r2SCAN+rVV10 gives an antimony-on-cobalt substitution in L10 PtCo (1 in 16) (remark: doubtful) a total magnetic moment per cell of 36.7 μB.
optPBE-vdW gives a lithium-on-zinc substitution in Zn₄PdPt₂ (space group I4/mmm) (1 in 16) an average DOS within approximately ±0.4 eV of the Fermi level of 0.284 states/eV per atom.
DFT-HSE06 gives a (0001) film of Co₂Ir₂Ru (about 10 Å thick (on the ordered crystal's own axes)) an average DOS within approximately ±0.2 eV of the Fermi level of 0.316 states/eV per atom, a spin polarization near the Fermi level of -30.08 % and a maximum site-projected spin moment of 2.322 μB.
DFT-PBEsol gives an AlPd₂ScSr(100) slab (space group I4̄m2) (4.3 Å film) a computed energy band gap of 0.0 eV.
r2SCAN+rVV10 gives a V₂NiSe₄(010) slab (space group C2/m) (6.7 Å film) a vacuum work function of 5.1 eV.
PBEsol+DMFT predicts that a Ti₄CN₃(110) slab (space group P2/c) (7.6 Å film) has a maximum long-time d-shell magnetic moment in the paramagnetic phase of 0.072 μB, a maximum instantaneous local moment of a d shell of 1.484 μB and a quasiparticle mass enhancement of 1.146.
DFT-r2SCAN predicts that a neutral zinc antisite on the yttrium site (8-fold site) in Zn₃FeY₄ (space group P4/mmm) (32-atom cell) has an average DOS within approximately ±0.4 eV of the Fermi level of 0.753 states/eV per atom, a spin polarization near the Fermi level of -17.02 % and a maximum site-projected spin moment of 2.840 μB.
DFT-HSE06 predicts that a Ni₄Zr₃Si₂(101̄0) slab (space group P6̄2m) (16.3 Å film) (remark: doubtful: it includes the strain energy of another functional's geometry) has a surface formation energy of 2.3 J/m².
DFT-PBEsol predicts that a neutral N vacancy (site 2 of 6) in NbW4AlN6 (space group P3m1) (48-atom cell) has an average outward relaxation of the first-neighbor shell around the defect of -0.152 angstrom and a maximum host-atom displacement Δr_max of 0.284 angstrom.
BEEF-vdW gives a GaAu₂MgBa(100) slab (space group I4̄m2) (8.9 Å film) (remark: doubtful: it includes the strain energy of another functional's geometry) a surface formation energy of 0.7 J/m².
DFT-PBEsol gives a GaMn₂Ge(100) slab (space group I4mm) (8.1 Å film) (remark: doubtful) a vacuum work function of 4.2 eV.
DFT-r2SCAN predicts that a GaCo₃Ti₂(101̄0) slab (space group P3̄m1) (10.6 Å film) (remark: doubtful) has a vacuum work function of 4.1 eV.
N12 predicts that Te₆Se₁₇IO₆ (space group P1) (remark: doubtful: the moment doesn't fit the electron count, so bands are partly filled on this k-mesh) has a maximum site-projected spin moment of 0.199 μB.
DFT-r2SCAN gives a neutral nickel monovacancy in NiTiGe (space group P4/nmm) (24-atom cell) an average DOS within approximately ±0.4 eV of the Fermi level of 0.545 states/eV per atom.
rMGGAC predicts that NbSe₂ (space group P6₃/mmc) has an average DOS within approximately ±0.4 eV of the Fermi level of 0.597 states/eV per atom.
PET-OMAD-S+D3(BJ) (machine-learned potential) predicts that a germanium-on-tin substitution in PtSnHfS₆ (space group P3m1) (1 in 4) (remark: doubtful: it relaxed to a cell whose proportions differ from the given one's by over 8%) has a ΔE_sub of 0.5 eV.
DFT-PBEsol gives a SnZr₂(101̄0) slab (space group P6₃/mmc) (8.7 Å film) a vacuum work function of 4.0 eV.
PET-OMat-S (machine-learned potential) predicts that Hf2Nb4C3 (space group C2/m) has a Voigt–Reuss–Hill shear modulus of 65.39 GPa, an E_VRH of 174.3 GPa, a highest Γ-point phonon frequency of the simulation cell of 635.5 cm-1, a mixing energy relative to Nb₂C and Hf₂C in the P3̄m1 structure of 15.5 meV atom⁻¹, a ν_VRH of 0.333 and a polycrystalline longitudinal sound velocity of 5.257 km s⁻¹.
DFT-HSE06 predicts that a (110) film of Pd₅ZrCa₄ (about 10 Å thick ({110} on the underlying cubic axes), with Cd for the outermost Ca) has a vacuum work function of 4.0 eV.
rSCAN predicts that orthorhombic ZrCaO₃ (space group Pnma) has an absorption edge at α = 10 μm⁻¹ of 4.924 eV, a reflectance at 589 nm of 12.85 %, a refractive index n (λ = 589 nm) of 2.118, a k at 589 nm of 0.000, a refractive index n (λ = 193 nm) of 2.469 and a k at 193 nm of 1.235. As measured, it has a refractive index of 2.05 (orthorhombic perovskite, at 589 nm, least principal value).
optB88-vdW predicts that CaIrNiP2 (space group I-4m2) has a lowest zone-centre optic mode frequency (negative when imaginary) of 84.18 cm-1.
HSEsol predicts that an AgLa₃O₆(110) slab (space group P2/m) (12.7 Å film) has a computed direct band gap of 2.462 eV.
optPBE-vdW gives an InAgAu₂Y₃Mg₂(110) slab (space group Amm2) (5.8 Å film) an average DOS within approximately ±0.2 eV of the Fermi level of 0.901 states/eV per atom.
M06-SX predicts that a germanium-on-silicon substitution in Zn₂BaSi₂O₇ (space group Cmcm) (1 in 4) has a computed largest energy gap near the Fermi level of 5.389 eV and a computed gap between the highest occupied and lowest unoccupied levels of 5.389 eV.